Calculated properties

[HSE] an N dangling bond (backed by two Si) with added H near the interface of nitrided SiO2 on Si(001), 2.0 Å into the amorphous SiO2 from interface 2 (remark: one site in one model; a lower structure may be missing; this method missed its lab check): H binding energy at fixed charge state q = 0 (free-atom reference, positive = bound) = 5.17 eV, binding energy relative to an isolated H atom with the Fermi level at the Si valence band maximum (positive = bound) = 4.93 eV, H binding energy with respect to the isolated atom, Fermi energy at the centre of the Si band gap (positive if binding is favourable) = 4.37 eV, Eb vs. free H atom (EF = EC of Si, positive if bound) = 3.81 eV
[r2SCAN+rVV10] freestanding HfO₂ membrane with (101) faces and 8 cation layers, derived from the polar oIII polymorph (Pca2_1), polar axis c, with 1 H2O taken up on each face per 36 Å² cell (remark: not checked against measurements; it may have no barrier to the lower form; only metastable): mean cation Bader charge QB in cation layer 7 from the positively polarised surface = 2.65 e, mean cation Bader charge QB in cation layer 8 from the positively polarised surface = 2.63 e
[r²SCAN] tetragonal LaSi₂ [No. 141], off-center Si on the La site: ΔV_rel, 216-site supercell = -3.0 Å^3, separation between the defect atom and its nearest Si neighbour = 2.49 Å, off-center displacement of the Si defect atom = 1.07 Å, Bader charge of the Si defect atom = -0.04 e
[r²SCAN] S diffusion along the coincidence interface of Cu(111) with β-Si3N4(0001), matched at 9:1 surface cells, rotated by 0°, Si3N4 strained by -0.3% and -0.3% (remark: this method missed its lab check; an idealized interface): E_seg relative to the most stable bulk Cu site (negative = bound) = -0.95 eV
[optB88-vdW//rev-vdW-DF2] SiClI₃* → SiClI₂* + I* on the Si-terminated (10-11) surface of hexagonal MoSi₂ (remark: the same calculation in rev-vdW-DF2 missed its lab check; the saddle has no imaginary mode on a rigid slab): energy barrier for the surface reaction from the adsorbed initial state = 0.29 eV, saddle-point energy with respect to the gaseous reactant = -0.56 eV
[HSE06 on r2SCAN geometries] a-InGaZnO₄ (cooling rate 3 K/ps), In atom (bonded to 5 O at 2.06 to 2.45 Å), defect-free, quenched sample 4 (remark: such values missed their lab check, which had only other elements; a learned potential made the glass): ¹¹⁵In nuclear quadrupole coupling constant (C_Q) = 312 MHz
[RPBE//r2SCAN+rVV10] initially bare rutile TiO2(110), after adsorbing 5.2 HF per nm², 1.15 nm² cell (remark: a rebuilt layer, which a real surface needn't reach; sensitive to the slab's thickness): modification-induced vacuum level shift, measured against the potential deep inside the slab = -0.03 eV
[transition-state theory on HSE06-D3(BJ)//r2SCAN+rVV10 with a ωB97M-V cluster correction] Si(111) with one H on each top Si atom, etch step (*Si)SiF3 + HF(g) + NH3(g) → *SiH + NH3(g) + SiF4(g) (HF breaking the last Si-Si back bond, with NH3 as the proton's relay; once the site has reacted with 2 HF), 1.15 nm² cell (remark: r2SCAN+rVV10 missed its lab check on barriers): log10 of the kinetic constant in s⁻¹ for the adsorbed molecule passing over the barrier at 25 °C = 2.7, log10 of the kinetic constant in s⁻¹ for the adsorbed molecule passing over the barrier at 250 °C = 5.9, log10 of the kinetic constant in s⁻¹ for the adsorbed molecule passing over the barrier at 600 °C = 7.5